Computed values

crystal  case  theory  theoretical smallest valence-to-conduction band gap at the same k-point [eV]
In2SeS  sheet  r2SCAN+D4  2.378